Simulation summary

SevenNet-0 (machine-learned potential) predicts that tetragonal strontium calcium iron oxide (SrCaFe2O4) (space group No. 139) has a softest optical mode frequency at q = 0 (negative if unstable) of -154.9 cm^-1.
GFN1-xTB (tight binding) predicts that rhombohedral CSi9 (space group No. 160) has a softest optical mode frequency at q = 0 (negative if unstable) of 46.72 cm^-1.
rev-vdW-DF2 gives tetragonal LiPO2 (space group No. 99) a softest optical mode frequency at q = 0 (negative if unstable) of -319.9 cm^-1.
PBE predicts that rock-salt NaF (space group Fm-3m) (-1% uniaxial strain along [110]) has a softest optical mode frequency at q = 0 (negative if unstable) of 221.5 cm^-1.
PET-OMat-S (machine-learned potential) gives NiCu2Al5 (space group Pmm2) a softest optical mode frequency at q = 0 (negative if unstable) of 69.19 cm^-1.
Stillinger-Weber (force field) predicts that a sheet of WMoSe4 (-1% biaxial strain in its plane) has a softest optical mode frequency at q = 0 (negative if unstable) of 121.9 cm^-1.
PET-OMAD-S (machine-learned potential) predicts that monoclinic Ti3HfSi3Ge (space group No. 6) has a softest optical mode frequency at q = 0 (negative if unstable) of 120.5 cm^-1.
MACE-MPA-0 (machine-learned potential) gives Mg2SSe (space group P4/mmm) (+1.5% uniaxial strain along [110], other dimensions held) a softest optical mode frequency at q = 0 (negative if unstable) of 80.07 cm^-1.
CHGNet 0.3.0+D3(BJ) (machine-learned potential) predicts that SiBr3 (space group C2/m) (+1.12% shear strain between [100] and [010]) has a softest optical mode frequency at q = 0 (negative if unstable) of 13.70 cm^-1.
PBE gives rocksalt RbBr (space group No. 225) (under biaxial strain of +1.5% in the (110) plane) a softest optical mode frequency at q = 0 (negative if unstable) of 66.92 cm^-1, a one-third of the trace of the high-frequency dielectric tensor of 2.438 and a static refractive index n(0) averaged over directions of 1.561. In experiments on unstrained RbBr (Fm-3m), the refractive index is 1.52 (at 10600 nm). In experiments on unstrained RbBr (NaCl structure, Fm-3m), the electronic permittivity is 2.33 (square of refractive index).
LDA predicts that tetragonal zinc aluminum selenide (ZnAl2Se4) (space group No. 82) has a softest optical mode frequency at q = 0 (negative if unstable) of 83.54 cm^-1.
LDA gives 1T-SnSSe a softest optical mode frequency at q = 0 (negative if unstable) of 147.7 cm^-1.
LDA gives Hg2ZnTe3 (space group Imm2) a softest optical mode frequency at q = 0 (negative if unstable) of 25.01 cm^-1.
GFN1-xTB (tight binding) predicts that monoclinic Ni3CoGeSi3 (space group No. 6) (remark: doubtful: it relaxed to a cell whose proportions differ from the given one's by over 8%) has a softest optical mode frequency at q = 0 (negative if unstable) of 94.58 cm^-1.
SevenNet-0 (machine-learned potential) predicts that orthorhombic TiCO4 (space group No. 65) has a softest optical mode frequency at q = 0 (negative if unstable) of -1072 cm^-1.
r²SCAN gives a sheet of ZrSSe a softest optical mode frequency at q = 0 (negative if unstable) of 120.0 cm^-1.